First-principles data

HSE06@PBE gives BaF$_{6}$Sn in R$\bar{3}$, rhombohedral a theoretical band gap of 7.94 eV. GFN1-xTB (tight binding) predicts that GeSi6C7 in R3m (on the lattice of SnSi6C7) has a hole mass (harmonic mean over directions) of 0.894 m_e.